DFT results

Formula, Space group, System, Method, Remark, Result
aqueous-phase silicon–nitrogen bond hydrolysis assisted by HF in silicon nitride modeled as the SiF₃-NHSiH₃ cluster, -, "3 additional explicit water molecules, 1 M etchant, associative mechanism", DLPNO-CCSD(T)/CBS//B3LYP-D4 plus ωB97M-V/SMD solvation, this method missed its lab check, "Gibbs energy change ΔG for forming the prereaction complex from the separated reactants at 25 °C 34.1 kJ mol⁻¹; Gibbs energy change from the separated reactants to the first intermediate (adduct) at 25 °C 32.7 kJ mol⁻¹; TS2 free energy vs. free reactants (4 H transfers, 25 °C) 39.0 kJ mol⁻¹; ΔG of the second intermediate vs. separated reactants (adduct, 25 °C) -4.2 kJ mol⁻¹; G(product complex) − G(separated reactants) at 25 °C -31.2 kJ mol⁻¹"
the gas-phase dissociative electron attachment e⁻ + PH(SiH3) → PH⁻ + SiH3, -, -, ωB97M-V//ωB97X-D3(BJ), not checked against measurements, "E_th (thermochemical, 0 K) 1.87 eV"
gaseous AlMe2Br, -, name: bromodimethylaluminium, B2GP-PLYP-D3(BJ)//ωB97X-D3(BJ), -, vertical ionisation energy (VIE) 9.92 eV; adiabatic ionization energy (AIE) 9.38 eV
PtAl, P213, "antisite disorder, long-range order parameter 0.75, where 1 is ordered and 0 random, atoms at rest, averaged over directions", r2SCAN + Kubo-Greenwood on PBEsol geometries, "not checked against measurements; the host has few or slow carriers, so it may be off severalfold; spin-orbit coupling, which is left out, would probably raise it", ρ_0 151 uOhm cm
pair of neutral Co and In atoms in vacuum, -, "lowest-energy state found, with respect to the isolated atoms", scalar-relativistic LDA, not checked against measurements, interaction energy at a separation of 0.3 Å 8330.7 eV; interaction energy at a separation of 0.35 Å 5608.9 eV; interaction energy at a separation of 0.4 Å 3901.9 eV; interaction energy at a separation of 0.45 Å 2812.7 eV; interaction energy at a separation of 0.5 Å 2041.6 eV; interaction energy at a separation of 0.6 Å 1072.9 eV
NiSi (nickel monosilicide), "Pnma, #62", ruthenium at the silicon position (Ru_{Si}), RPBE on r2SCAN geometries, not checked against measurements, solution energy of Ru relative to bulk Ru and bulk Si 2.31 eV
the reaction CHCHCH* → C2H2* + CH* on Al/Ir-terminated IrAl(110), -, -, rev-vdW-DF2, not checked against measurements, Δ_rE for separately adsorbed species 0.21 eV
normal O site near the interface of an amorphous HfO₂ film on amorphous InGa₃Zn₂O₈, -, "0.2 Å into the amorphous HfO2 from interface 1, total charge +1, reaction: O-H → H on another O, sought towards the channel's middle", DFT-r2SCAN, one path at one site in one model; not checked against measurements, forward activation energy 0.20 eV; barrier height for the reverse reaction 0.15 eV; ΔE_rxn 0.04 eV
pair of neutral K and Cd atoms in vacuum, -, putative electronic ground state, scalar-relativistic r2SCAN, -, E_HOMO at R = 2 Å -2.13 eV; E_HOMO at R = 2.2 Å -2.02 eV; E_HOMO at R = 2.4 Å -2.44 eV; E_HOMO at R = 2.6 Å -2.45 eV; E_HOMO at R = 2.8 Å -2.47 eV; E_HOMO at R = 3 Å -2.50 eV
bare Ru(0001) slab, -, "reaction Ru(EtCp)2 → C14H17Ru* + H* (by C-H scission; Ru(EtCp)2 = bis(ethylcyclopentadienyl)ruthenium) at a full inhibitor layer of butanal (bound by butanal → C4H7O* + ½ H2; 3.8 per nm²), less one molecule per cell,, cell footprint 1.57 nm², gas pressure set to 10 Pa", transition-state theory on rev-vdW-DF2//r2SCAN+rVV10, "not checked against measurements; the inhibitors move aside, over an unknown barrier; with estimated vibrations", "Arrhenius activation energy at 250 °C, relative to the adsorbed state 0.18 eV; common logarithm of the forward reaction rate coefficient (per second, from the adsorbed state) at 250 °C 11.1; log10 of the rate constant of the reverse reaction in s⁻¹ at 250 °C 7.0; lg of the reactive collision probability at the surface at 250 °C -0.5"
α-As2Te3, C2/m, interstitial C, DD-RSH-CAM, a further charge may be stable; a charge may not be stable; a lower state may be missing; this method missed its lab check, most positive stable charge 4 e
bare GaN(101̄0) surface, -, "C atom (in CH3; bonded to 3 H, and to N of the surface) of reacted InMe3 (split into CH3In (on Ga and N), CH3 (on N) and CH3 (on Ga)), surface concentration Γ = 1.01 nm⁻²", r2SCAN+rVV10, other products may be lower, d_min(C–H) 1.09 Å; longest C–H bond length 1.11 Å; bond length between adsorbate C and surface N 1.48 Å; height h above the top non-H atom of the adsorbate-free slab 1.4 Å
zinc blende AlN with Mg on 25% of the cation sites and Ti on 25% of the cation sites, -, "stress-free, one quasi-random Al24Mg12Ti12N48 cell", r2SCAN+rVV10, not checked against measurements, energy relative to the wurtzite phase 84.4 meV per formula unit
InGaZnO₄ (IGZO), "P2/m, #10", "tin–vacancy defect pair (Sn_{Ga}–v_{O}), cation-ordered structure, O site coordinated by 1 Ga + 3 In, average distance 2.15 Å, total magnetic moment 0 μB for q = +3 and 1 μB for q = +2, metastable configuration for q = +2", DFT-HSE06, one charge is never the lowest (negative U); the pair isn't bound at some charges, configuration coordinate displacement ΔQ for the +3/+2 transition 6.83 amu^½ Å; maximum ionic displacement between the +3 and +2 charge states 0.65 Å
intermediate in the aqueous cleavage of the Si-O bond of Si(OH)F2-OSiH3 (a cluster model of SiO2) by acetic acid, -, "3 further explicit waters, etchant at 1 mol/L, associative path; at this point: adduct", ωB97M-V/SMD//B3LYP-D4, -, Si-O WBO (bond to leaving group) 0.66; IAO charge on the central Si atom 1.96 e; charge of the departing O atom in the intrinsic atomic orbital basis -1.01 e
bare InP(110) surface, -, "reaction MoO2Cl2 → MoO2Cl* + Cl* (dissociative adsorption), lateral cell area of 1.47 nm²", r2SCAN+rVV10, -, TS distance between the Mo and P atoms that become bonded 2.41 Å; TS distance between the Cl and In atoms that become bonded 2.51 Å; d(Mo–Cl) at the TS (bond cleaved) 3.08 Å; lower bound on the imaginary frequency of the transition state 67 1/cm